First-principles data

H2F3⁻-mediated Si–O bond scission in the SiO2 model cluster Si(OSiH3)(OH)F-OSiH3 in water, 3 additional explicit H₂O, etchant at 1 mol L⁻¹, associative reaction path by PBE0-D3(BJ)/SMD//B3LYP-D4 (remark: this method missed its lab check; the change with temperature is unreliable) -> log10 of the per-bond transition state theory rate in s⁻¹ at 80 °C in 1 M etchant 4.5
(0001) LaF3 surface, reaction La(CF3COO)2* + F* + CF3COOH(g) → La(CF3COO)3* + HF(g) at a top La atom (originally bonded to 9 F), in-plane supercell area: 1.33 nm2 by rev-vdW-DF2//r²SCAN+rVV10 (remark: not checked against measurements) -> ligand uptake energy (negative = exothermic) -0.18 eV
the reaction Ru(acac)2(CO)2* → Ru(CH3C(O)CHC(CH2)O)(acac)(CO)2* + H* on Ru(10-15) precovered with 5.9 CO per nm², 1.69 nm² cell, acac: acetylacetonate by r²SCAN+rVV10//rev-vdW-DF2 (remark: the same calculation in rev-vdW-DF2 missed its lab check on clean surfaces' barriers) -> activation energy (E_a) relative to the adsorbed reactant state 0.71 eV
orthorhombic RhSi [Pnma, #62], Li_i center by optB86b-vdW on r²SCAN geometries (remark: not checked against measurements) -> dissolution energy of Li, referenced to bulk Li 0.89 eV
amorphous InGaZnO4 of low density (5.24 g/cm³), O atom (neighbours Ga at 1.85 Å (which has 4 O), Zn at 1.95 Å (4 O), In at 2.01 Å (5 O)), defect-free, quenched sample 6, 1 eV broadening, energy scale calibrated to ZnO's measured peak by r²SCAN with half a core hole (remark: such values missed their lab check; a learned potential made the glass) -> photon energy at which the O K-edge absorption cross section first reaches 0.25 Mb 531.77 eV, absorption-weighted mean photon energy ⟨E⟩ at the O K edge from 528 to 548 eV 538.94 eV, O K-edge XAS peak position (1st of 3 peaks) 534.9 eV, energy of the 2nd of 3 peaks in the O K-edge XANES 537.2 eV, O K-edge absorption peak energy (3rd of 3 peaks) 542.9 eV
[1-10] Σ3 (22-1)/(001) asymmetric tilt GB in rock-salt HfN by LAK + Landauer transport (remark: the same calculation in r2SCAN missed its lab check on pure metals' clean boundaries; a lower structure may exist) -> ASR (area-specific resistance) 2.09 fΩ m², electron reflection coefficient R (mean), (22-1) side incidence 71.3 %, electron reflection coefficient R (mean), (001) side incidence 68.6 %, Landauer conductance divided by cross-sectional area 0.3340 ×10¹⁵ S/m²
theta-Al2O3, (Hf_Al + Si_Al) complex, charge -1, spin 1/2, on the Al site with 4 O at a mean 1.77 Å and the Al site with 6 O at a mean 1.93 Å, about Cs symmetry, nucleus: Hf with 6 O at 2.03 to 2.35 Å, part of the defect and with the most spin by HSE06 (remark: hardly checked against measurements for such a metal; the orbital term is left out, and may be large; the isotropic part lacks core polarization) -> principal component of A(¹⁷⁷Hf) with the smallest absolute value 42.3 MHz, ¹⁷⁷Hf HFC principal value A_ii (second largest in magnitude) 44.3 MHz, largest-magnitude principal value of the ¹⁷⁷Hf hyperfine tensor 78.4 MHz
bare Cu(111) surface, reaction NMe2* → MeN=CH2* + H* (ligand's decomposition on a metal; following HNMe2 → NMe2* + H), 0.88 nm² simulation cell by rev-vdW-DF2//r²SCAN+rVV10 (remark: not checked against measurements) -> energy of the products relative to the reactants 0.15 eV
monoclinic HfO2, (Ti_Hf + N_i) complex, total magnetic moment 1 μB for q = +2 and 0 μB for q = +1 by r²SCAN + one-dimensional multiphonon theory with HSE06 coupling (remark: a lower electronic state was found; the host also self-traps holes; from an extrapolated curve; such values missed their lab check badly, and real capture can be far faster) -> direct NMP hole capture cross section, 300 K, charge state +1 2.7e-18 cm²
N substituting for O near the a-SiO2/a-InGaZnO4 interface, 0.8 Å from interface 1 in a-InGaZnO4, coordinated by 1 Ga, 1 In and 1 Si by HISS (remark: one site in one model; a metastable level in HSE06; includes a wider rearrangement of the stack; the same calculation in HSE06 missed its lab check) -> E_t − E_v (+1/0), a-InGaZnO4 2.10 eV
OH-terminated α-cristobalite SiO2(101) with 4.9 single Si-OH groups per nm², band of the O-H stretch of hydrogen-bonded OH bonded to Si (the lower in wavenumber of 2 such; one mode per cell) at the reacting site after the step O-Hf(C5H5)(NMe2)2* → O-HfH(C5H5)(NMe2)* + MeN=CH2 (earlier: HfCp(NMe2)3 binds at O-H and loses NMe2 as HNMe2), slab model with a cell area of 1.6 nm² by PBEsol (remark: not checked against measurements; the product may have lower forms) -> out-of-plane IR intensity per cell 19 km/mol
In-As bond breaking by acid hydrolysis (H3O⁺, aqueous) in the In(OH)2(H2O)-AsH2 cluster model of InAs, 3 additional explicit water molecules, 1 M etchant, hydrolysis by ωB97M-V/SMD//B3LYP-D4 (remark: this method missed its lab check; the metal has fewer neighbors than in many solids, so may react far more easily than its film; the metal may hold too few waters; ωB97M-V's barriers on metals are below measured ones) -> log10 of the per-bond transition state theory rate in s⁻¹ at 25 °C in 1 M etchant -4.8